Computed values

At the transition-state theory on optB88-vdW//r2SCAN+rVV10 level, the reaction C8H20NSi* → CH2* + C7H18NSi* at a full inhibitor layer of butyl(dimethylamino)dimethylsilane (bound by SiMe2(nBu)(NMe2) → SiC8H20N* + ½ H2; 2.0 per nm²) on bare W(110) (1.48 nm² cell) (remark: r2SCAN+rVV10 missed its lab check on layers' densities and losses; with estimated vibrations) shows a forward activation energy from the Arrhenius equation at 250 °C of 0.22 eV, a log10 k_fwd (k_fwd in s⁻¹) at 250 °C of 10.6 and a log10 of the site-normalised forward rate (s⁻¹) at 250 °C, reverse step neglected of 10.6.
According to HSE06-D3(BJ)//r2SCAN+rVV10, the reaction O-H* + Ru(EtCp)2 → O-Ru(EtCp)* + EtCpH (Ru(EtCp)2 = bis(ethylcyclopentadienyl)ruthenium) at a full inhibitor layer of aniline (bound by aniline + OH* → C6H6N* + H2O; 4.3 per nm²) on amorphous InGaZnO₄ with 6.9 OH/nm² (1.16 nm² cell) (remark: not checked against measurements; one patch of a glass that a learned potential made; the slab has a lower form) has a reaction energy from the separated reactants to the adsorbed products of 3.31 eV and a reaction energy from the separated reactants to the separated products of 2.90 eV.
At the r2SCAN+rVV10 level, the reaction [C4H9S]* + GaMe3 → Me* + [C4H9S]GaMe2 (GaMe3 = trimethylgallium) at a full inhibitor layer of butanethiol (bound by BuSH → C4H9S* + ½ H2; 5.6 per nm²), less one molecule per cell, on bare TiN(100) (1.78 nm² cell) (remark: not checked against measurements; from a constrained structure, not a true saddle; the products lie above the transition state; the reference layer relaxed to a lower form; the top may be a constrained point on the way into the layer) shows a ΔE_TS (vs. separated reactants) of 0.59 eV.
At the r2SCAN+rVV10 level, the reaction Ru(dmbd)(CO)3 → Ru(dmbd)(CO)2* + CO (Ru(dmbd)(CO)3 = tricarbonyl(2,3-dimethylbutadiene)ruthenium) on amorphous Al₂O₃ with no terminating surface groups (1.11 nm² cell) (remark: this method missed its lab check on barriers; one patch of a glass that a learned potential made) shows an E_TS − E_IS, with the adsorbed state as initial state (IS) of 1.18 eV and a ΔE_TS (vs. separated reactants) of -0.06 eV.
At the transition-state theory on rev-vdW-DF2//r2SCAN+rVV10 level, the reaction O-H* + HfCl4 → O-HfCl3* + HCl at a full inhibitor layer of 3-hexyne (bound by hexyne + H* → C6H11*; 2.8 per nm²) on Cu₂O(100) with 5.6 bridging OH per 100 Å² (model for the native oxide on copper) (1.43 nm² cell, gas at 10 Pa) (remark: not checked against measurements; a higher saddle may lie on the way; an unconfirmed saddle; the rate leaves out the wait in a deeper state, so may be far too fast; with estimated vibrations) shows a log10 of the net rate per site in s⁻¹ at 150 °C, ignoring competing reactions of 0.3 and a log10 of the net rate per site in s⁻¹ at 350 °C, ignoring competing reactions of -0.2.
According to r2SCAN+rVV10, the reaction O-H* + Mo(NtBu)2(NMe2)2 → O-Mo(NtBu)2(NMe2)* + HNMe2 (Mo(NtBu)2(NMe2)2 = bis(tert-butylimido)bis(dimethylamido)molybdenum) on amorphous HfO₂ with 6.7 OH/nm² (2.39 nm² cell) (remark: not checked against measurements; one patch of a glass that a learned potential made) has a reaction energy from the separated reactants to the adsorbed products of -2.34 eV, a reaction energy from the separated reactants to the separated products of -1.35 eV and an E_des of the gaseous product of 0.99 eV.
At the transition-state theory on optB88-vdW//r2SCAN+rVV10 level, the reaction Ru(PhEt)* + H2 → RuH(PhEt)* + H* (with that H on an atom that held the fragment) on amorphous WO3 with 4.1 OH per nm² (a model of tungsten's native oxide), carrying the product of Ru(PhEt)(Et-chd) → Ru(PhEt)* + Et-chd (1.46 nm² cell, gas at 10 Pa) (remark: not checked against measurements; a lower path may exist; its electronic state is in doubt; one patch of a glass that a learned potential made; the precursor's own reaction is doubtful) shows an Arrhenius E_a of the reaction from the adsorbed state at 250 °C of 0.50 eV, a decadic logarithm of the rate coefficient in s⁻¹ for reaction out of the adsorbed state at 250 °C of 7.4 and a log10 of the site-normalised forward rate (s⁻¹) at 250 °C, reverse step neglected of -0.1.
At the transition-state theory on optB88-vdW//r2SCAN+rVV10 level, the reaction Ru(chd)(CO)2* + H2 → Ru(chd)(CO)(H2)* + CO on amorphous Ta2O5 with 4.7 OH per nm², carrying the product of Ru(chd)(CO)3 → Ru(chd)(CO)2* + CO (1.27 nm² cell, gas at 10 Pa) (remark: not checked against measurements; one patch of a glass that a learned potential made; the ligand could probably leave far faster unaided; the precursor's own reaction is doubtful; the slab has a lower form; with estimated vibrations) shows a decadic logarithm of the rate coefficient in s⁻¹ for reaction out of the adsorbed state at 250 °C of -4.6.
At the transition-state theory on optB88-vdW//r2SCAN+rVV10 level, the reaction Ru(PhEt)(Et-chd) → C16H21Ru* + H* (by C-H scission; Ru(PhEt)(Et-chd) = (1-ethyl-1,4-cyclohexadiene)(ethylbenzene)ruthenium) on Cu(111) (clean surface) (1.48 nm² cell, gas at 10 Pa) (remark: r2SCAN+rVV10 missed its lab check on sticking probabilities; a lower path may exist; assumes that the H is carried off; with estimated vibrations) shows a log10 of the net rate per site in s⁻¹ at 150 °C, ignoring competing reactions of -3.7, a log10 of the net rate per site in s⁻¹ at 250 °C, ignoring competing reactions of -3.2, a log10 of the net rate per site in s⁻¹ at 350 °C, ignoring competing reactions of -2.9 and a log10 of the net rate per site in s⁻¹ at 450 °C, ignoring competing reactions of -2.6.
According to transition-state theory on r2SCAN+rVV10, the reaction C2H5O* → C2H5* + O* at a full inhibitor layer of ethanol (bound by EtOH → C2H5O* + ½ H2; 5.9 per nm²) on bare Mo(110) (1.54 nm² cell) (remark: this method missed its lab check on layers' densities and losses; the reference surface relaxed to a lower form; the top and products are at different molecules of the layer; with estimated vibrations) has a forward activation energy from the Arrhenius equation at 250 °C of 0.81 eV, a common logarithm of the preexponential factor (in s⁻¹) of the forward rate constant at 250 °C of 13.5, a log10 k_fwd (k_fwd in s⁻¹) at 250 °C of 5.6 and a log10 of the site-normalised forward rate (s⁻¹) at 250 °C, reverse step neglected of 5.6.
According to transition-state theory on optB88-vdW//r2SCAN+rVV10, the reaction [C4H9S]* + MoO2Cl2 → Cl* + [C4H9S]MoO2Cl at a full inhibitor layer of butanethiol (bound by BuSH → C4H9S* + ½ H2; 5.7 per nm²), less one molecule per cell, on Ir(111) (clean surface) (1.59 nm² cell, gas at 10 Pa) (remark: not checked against measurements; from a constrained structure, not a true saddle; the adsorbed precursor is ionized, so this holds only at about one per cell; the products lie above the transition state; the separated products may be too high; the top may be a constrained point on the way into the layer; with estimated vibrations) has a log10 of the net rate per site in s⁻¹ at 250 °C, ignoring competing reactions of -6.7, a log10 of the net rate per site in s⁻¹ at 400 °C, ignoring competing reactions of -4.0 and a log10 of the net rate per site in s⁻¹ at 550 °C, ignoring competing reactions of -2.2.
At the transition-state theory on HSE06-D3(BJ)//r2SCAN+rVV10 level, the reaction O-H* + MoO2Cl2 → O-MoO2Cl* + HCl at a full inhibitor layer of phenol (bound by phenol + OH* → C6H5O* + H2O; 4.1 per nm²), less one molecule per cell, on amorphous SiO₂ with 4.1 OH/nm² (1.45 nm² cell, gas at 10 Pa) (remark: not checked against measurements; one patch of a glass that a learned potential made; the slab has a lower form; with estimated vibrations) shows a log10 of the net rate per site in s⁻¹ at 250 °C, ignoring competing reactions of -10.3, a log10 of the net rate per site in s⁻¹ at 400 °C, ignoring competing reactions of -8.2 and a log10 of the net rate per site in s⁻¹ at 550 °C, ignoring competing reactions of -6.9.
At the rev-vdW-DF2//r2SCAN+rVV10 level, the reaction Ru(tmm)(CO)3 → Ru(tmm)(CO)2* + CO* (Ru(tmm)(CO)3 = tricarbonyl(trimethylenemethane)ruthenium) at a full inhibitor layer of pyridine (bound by pyridine → C5H4N* + ½ H2; 4.2 per nm²) on bare Pt(111) (1.67 nm² cell) (remark: not checked against measurements; an unconfirmed saddle) shows a ΔE_TS (vs. separated reactants) of 1.56 eV, an E_TS − E_IS, with the adsorbed state as initial state (IS) of 1.99 eV and a ΔE_TS = E_TS(with inhibitor) − E_TS(without inhibitor), best site on each surface of 4.55 eV.
At the transition-state theory on rev-vdW-DF2//r2SCAN+rVV10 level, the reaction [C4H9S]* + MoCl5 → Cl* + [C4H9S]MoCl4 at a full inhibitor layer of butanethiol (bound by BuSH → C4H9S* + ½ H2; 6.5 per nm²), less one molecule per cell, on bare NiAl(110) (0.92 nm² cell, gas at 10 Pa) (remark: not checked against measurements; a lower path may exist; each molecule is taken to wait as the bound ion; from a constrained structure, not a true saddle; the adsorbed precursor is ionized, so this holds only at about one per cell; the reference layer relaxed to a lower form; the top may be a constrained point on the way into the layer; with estimated vibrations) shows a log10 of the net rate per site in s⁻¹ at 250 °C, ignoring competing reactions of -7.3, a log10 of the net rate per site in s⁻¹ at 400 °C, ignoring competing reactions of -5.9 and a log10 of the net rate per site in s⁻¹ at 550 °C, ignoring competing reactions of -4.9.
According to optB88-vdW//r2SCAN+rVV10, the reaction Ge-H* + MoOCl4 → Ge-(MoOCl4·H)* on germanium (100) surface, 2×1 dimer reconstruction, with one hydrogen atom on each dimer atom (1.28 nm² cell) (remark: r2SCAN+rVV10 missed its lab check on barriers; a higher saddle may lie on the way) has a ΔE_TS (vs. separated reactants) of -0.11 eV.
According to rev-vdW-DF2//r2SCAN+rVV10, the reaction Ru(acac)3 → Ru(acac)2* + acac* (Ru(acac)3 = tris(acetylacetonato)ruthenium) at a full inhibitor layer of acetic acid (bound by AcOH → C2H3O2* + ½ H2; 7.6 per nm²) on bare Ru(0001) (1.57 nm² cell) (remark: not checked against measurements; a surface atom is drawn up, over an unknown barrier; from a constrained structure, not a true saddle) has a ΔE_TS (vs. separated reactants) of 5.37 eV, an E_TS − E_IS, with the adsorbed state as initial state (IS) of 5.93 eV and a ΔE_TS = E_TS(with inhibitor) − E_TS(without inhibitor), best site on each surface of 8.49 eV.
According to transition-state theory on HSE06-D3(BJ)//r2SCAN+rVV10, the reaction N-[C6H12BO2]* + HfCl4 → N-HfCl3* + [C6H12BO2]Cl at a full inhibitor layer of pinacolborane (bound by HBpin + H* → BC6H12O2* + H2; 1.7 per nm²) on amorphous Si₃N₄ with 4.3×10¹⁴ cm⁻² NH₂ and 4.3×10¹⁴ cm⁻² NH (1.16 nm² cell, gas at 10 Pa) (remark: not checked against measurements; an unconfirmed saddle; its edge-sharing tetrahedra may be unusually reactive; one patch of a glass that a learned potential made; the slab has a lower form; with estimated vibrations) has a decadic logarithm of the rate coefficient in s⁻¹ for reaction out of the adsorbed state at 250 °C of -4.3.
At the rev-vdW-DF2//r2SCAN+rVV10 level, the reaction O-H* + Ta(NMe2)5 → O-Ta(NMe2)4* + HNMe2 (Ta(NMe2)5 = pentakis(dimethylamido)tantalum) on disordered RuO₂ layer on Ru(0001), with 3.8 OH per nm² (a model of ruthenium's native oxide) (1.57 nm² cell) (remark: not checked against measurements; its electronic state is in doubt; one patch of a glass that a learned potential made) shows a reaction energy from the separated reactants to the adsorbed products of -2.37 eV, a reaction energy from the separated reactants to the separated products of -1.74 eV, an annealed-surface reaction energy, separated reactants to separated products of -2.26 eV and an E_des of the gaseous product of 0.63 eV.
According to transition-state theory on r2SCAN+rVV10, the reaction Ru(dmbd)(CO)2* + H2 → RuH(dmbd)(CO)2* + H* (with that H on an atom that held the fragment) on amorphous MoO3 with 4.1 OH per nm² (a model of molybdenum's native oxide), carrying the product of Ru(dmbd)(CO)3 → Ru(dmbd)(CO)2* + CO (1.46 nm² cell, gas at 10 Pa) (remark: not checked against measurements; from a constrained structure, not a true saddle; its electronic state is in doubt; one patch of a glass that a learned potential made; the adsorbed and transition states count from slightly different forms of the surface; the precursor's own reaction is doubtful; the reference surface relaxed to a lower form; with estimated vibrations) has an Arrhenius E_a of the reaction from the adsorbed state at 250 °C of 0.73 eV, a log10 of the prefactor of the reaction from the adsorbed state in s⁻¹ at 250 °C of 13.5 and a decadic logarithm of the rate coefficient in s⁻¹ for reaction out of the adsorbed state at 250 °C of 6.5.
According to HSE06-D3(BJ)//r2SCAN+rVV10, the reaction O-H* + HfCp(NMe2)3 → O-Hf(C5H5)(NMe2)2* + HNMe2 (HfCp(NMe2)3 = (cyclopentadienyl)tris(dimethylamido)hafnium) on hydroxylated hexagonal La₂O₃(0001) (10.0 OH/nm²) (1.20 nm² cell) (remark: not checked against measurements; the slab has a lower form; the surface has many forms, and lower ones may exist) has a reaction energy from the separated reactants to the adsorbed products of -2.19 eV, a reaction energy from the separated reactants to the separated products of -2.04 eV and an E_des of the gaseous product of 0.15 eV.
At the rev-vdW-DF2//r2SCAN+rVV10 level, the reaction [C4H9O3P]H* + MoCl5 → [C4H9O3P]MoCl4* + HCl at a full inhibitor layer of butylphosphonic acid (bound by BuPO3H2 → PC4H10O3* + ½ H2; 5.2 per nm²), less one molecule per cell, on clean distorted cubic-phase TaN(100) (1.54 nm² cell) (remark: not checked against measurements; a structure isn't fully relaxed; from a constrained structure, not a true saddle; the adsorbed precursor is ionized, so this holds only at about one per cell; the ideal slab's distortion is peculiar to this cell; the reference layer relaxed to a lower form; the true top may be higher) shows an E_TS − E_IS, with the adsorbed state as initial state (IS) of 2.63 eV.
At the transition-state theory on ωB97M-V//r2SCAN+rVV10 level, the reaction O-H* + HfCl4 → O-HfCl3* + HCl at a full inhibitor layer of trimethoxy(propyl)silane (bound by Si(nPr)(OMe)3 + H* → SiC5H13O2* + CH4O; 2.0 per nm²) on amorphous TiO₂ with 4.1 OH/nm² (1.46 nm² cell, gas at 10 Pa) (remark: not checked against measurements; from a constrained structure, not a true saddle; one patch of a glass that a learned potential made; the rate leaves out the wait in a deeper state, so may be far too fast; the top may be a constrained point on the way into the layer; with estimated vibrations) shows a log10 of the reactive sticking coefficient at 250 °C of 0.0.
At the optB88-vdW//r2SCAN+rVV10 level, Mo(CO)6 adsorbed on H-terminated Si(110) (one H per top-layer Si atom) (1.25 nm² cell) (remark: not checked against measurements) shows a ΔE_ads for the molecularly adsorbed state (negative = stable) of -0.45 eV.